| compound | symmetry | theory | remark | E_f [eV atom⁻¹] |
|---|---|---|---|---|
| CsRbSn2O3 | R-3m | BEEF-vdW | - | -1.50 |
| Sc2GeAt2 | R-3m | rev-vdW-DF2 | - | -1.10 |
| BeZnSiGeAs4 | P1 | SevenNet-0+D3(BJ) (machine-learned potential) | - | -0.16 |
| YCo3 | R-3m | PBEsol | - | -0.16 |
| LiNaAl2Se4 | I-42m | LDA | doubtful: it includes the strain energy of another functional's geometry | -0.99 |
| Gd2S2Te | I4/mmm | PBEsol | - | -1.68 |
| FePbGe | P4_2/mcm | PBEsol | - | 0.21 |
| La2Fe2SiGe3 | P-1 | r²SCAN | - | -0.44 |
| FePdB2 | Imma | r2SCAN+rVV10 | doubtful: it includes the strain energy of another functional's geometry | -0.01 |
| Pb6SiGeO2 | P4/mmm | SevenNet-l3i5 (machine-learned potential) | - | -0.06 |
| Na2MoOCl5 | I4mm | r²SCAN | - | -1.61 |
| C4N5Se3 | P-1 | r²SCAN | doubtful: it includes the strain energy of another functional's geometry | 0.48 |
| C6H9GaF3NO | P21/c | rVV10 | - | -0.73 |
| SnMoSe3Te | Pm | SevenNet-0 (machine-learned potential) | doubtful: it includes the strain energy of another functional's geometry | -0.36 |
| V3Mo2Cr4 | P-3m1 | LDA | doubtful: it includes the strain energy of another functional's geometry | -0.04 |
| MnRhNi6 | Fmmm | r²SCAN | doubtful: it includes the strain energy of another functional's geometry | -0.08 |
| Pb2HgS3 | Immm | r²SCAN | - | -0.45 |
| Al2CuInO5 | P3m1 | r2SCAN+rVV10 | - | -2.11 |
| Ti4CoCu3 | Pmm2 | PBEsol | - | -0.15 |
| Zr4CoPdP2 | Pm | optB88-vdW | doubtful: it includes the strain energy of another functional's geometry | -0.97 |
| Mo3MnIr4 | Cmmm | PBEsol | - | -0.27 |
| Sc3Ti3Rh4In6 | Amm2 | r²SCAN | - | -0.65 |
| Mn2FePtNi4Pd4 | P1 | HSE06 | - | -0.44 |
| RuCu4Ni | Amm2 | PBEsol | - | 0.14 |